Computed values

Crystal, Symmetry, System, Theory, Remark, Result
Pd3PtAg2S6, P-3m1, at 4 GPa, r²SCAN, without LO-TO splitting, highest phonon wavenumber at q = 0 (without LO–TO splitting) 353 1/cm
hexagonal HSY, P6₃/mmc, +2% biaxial strain in the (11-20) plane, GGA-PBEsol, -, calculated lowest direct bandgap 1.827 eV
Y2SeS, R3m, -, optB88-vdW, doubtful: it includes the strain energy of another functional's geometry, E_form -2.1 eV per atom
monoclinic cesium thallium palladium sulfide CsTlPdS₂, Cm, -, r²SCAN, -, volume per atom 28 Å^3/atom
Li10N3Br, P-6m2, +1% biaxial strain in the (0001) plane, HSE, -, calculated lowest direct bandgap 2.820 eV; strain energy per atom 0.754 meV atom⁻¹; mean biaxial stress (tension positive) 1.212 GPa
rhombohedral potassium gold fluoride KAuF₆, R-3, -, GGA-PBEsol, -, static relative permittivity 7
Ti2NbSi2, P4/mbm, -, HSE, without LO-TO splitting, highest phonon wavenumber at q = 0 (without LO–TO splitting) 466 1/cm
tetragonal intermetallic Co₄Ni₅, I4/mmm, -, GGA-PBEsol, -, frequency of the lowest Γ-point optical mode (negative values denote imaginary frequencies) 185.6 1/cm
hexagonal lanthanum palladium phosphide LaPdP, P-6m2, -, GGA-PBEsol, -, density of states within about 0.2 eV of the Fermi energy 0.311 states/eV per atom; avg. Fermi velocity vF 3.475 10⁵ m/s; Hill shear modulus 49.52 GPa; Young's modulus E in the Hill approximation 129.8 GPa; C11 210.2 GPa; C12 108.7 GPa
SrSn2S3, C2/m, -, GGA-PBEsol, -, ω_max(Γ) of the simulation cell 245.9 1/cm
tetragonal europium silicide EuSi₂, I4/mmm, -, GGA-PBEsol, -, frequency of the lowest Γ-point optical mode (negative values denote imaginary frequencies) 177.2 1/cm
orthorhombic ordered Mg₀.₅Zn₀.₅S₀.₇₅Te₀.₂₅, Amm2, at 4 GPa, TASK, -, calculated lowest direct bandgap 2.628 eV
WTi2C3, Amm2, -, r2SCAN+rVV10, doubtful: it includes the strain energy of another functional's geometry, E_form -0.2 eV per atom
tetragonal barium gallium aluminum selenide BaGaAlSe₄, P4/nbm, +0.75% biaxial strain in the (001) plane, r2SCANh, -, calculated band gap Eg 3.0 eV
rhombohedral AgCl₆CuInTl, R3, -, EV93, -, "average ε∞ 3.438; n_avg (long-wavelength limit, mean over directions) 1.854"
LaYO3, P-6m2, -, GGA-PBEsol, -, E_form -3.4 eV per atom
rhombohedral GeSbSe₃, R-3, -, LAK, -, calculated band gap Eg 0.5 eV
Pd4Se3S5, P3m1, -, r2SCAN+D3(BJ), -, E_form -0.3 eV per atom
tetragonal ordered CsAl₀.₅Ga₀.₅F₄, I4/mmm, -, r2SCAN+D4, -, conduction-band effective mass 0.56 m_0
Rh3Pt6Zn2Cd, C2/m, -, HSE, -, volume per atom 15 Å^3/atom
orthorhombic sodium palladium oxide Na₂Pd₃O₄, Immm, "+2% uniaxial strain along [001], other dimensions held", HSE, -, calculated band gap Eg 1.9 eV
PbSnS2, R-3m, +0.5% biaxial strain in the (0001) plane, MS1, -, strain energy per atom 0.296 meV atom⁻¹; mean biaxial stress (tension positive) 0.427 GPa
rhombohedral AsIn₇N₂P₄, R3m, -0.75% uniaxial strain along [11-20], HSE, -, volume per atom 23 Å^3/atom
NbPt2S6, C2/m, -, HSE, doubtful: it includes the strain energy of another functional's geometry, E_form -0.6 eV per atom
orthorhombic AgKSe₄TaTl, I222, -, GGA-PBEsol, -, volume per atom 26 Å^3/atom
Mg2B, P-3m1, -, GGA-PBEsol, -, frequency of the lowest Γ-point optical mode (negative values denote imaginary frequencies) 75.88 1/cm
rhombohedral potassium nitride KN₃, R-3m, -, G0W0+BSE, -, lowest direct exciton binding energy 4.085 eV; first bright exciton energy EX 6.372 eV; BSE refractive index at 589 nm 1.539
L12 Rh₃Ti, -, "+3% uniaxial strain along [111], other dimensions held", r²SCAN, -, mean nearest-neighbor separation 2.701 Å; d_min(Ti–first shell) 2.701 Å; distance from titanium to the furthest atom in its first coordination sphere 2.756 Å
Z phase (CrNNb), -, -2% uniaxial strain along [001], MACE-MPA-0 (machine-learned potential), -, frequency of the lowest Γ-point optical mode (negative values denote imaginary frequencies) 115.7 1/cm
tetragonal intermetallic La₃ZnIn₂, P4/mmm, +0.75% biaxial strain in the (001) plane, r²SCAN, -, volume per atom 30 Å^3/atom
orthorhombic Be₂CdS₂Se, Imm2, +0.8% uniaxial strain along [100], GGA-PBEsol, -, static relative permittivity 9
rhombohedral zinc tin chloride ZnSnCl₆, R-3, -, SevenNet-l3i5 (machine-learned potential), without LO-TO splitting, highest phonon wavenumber at q = 0 (without LO–TO splitting) 291 1/cm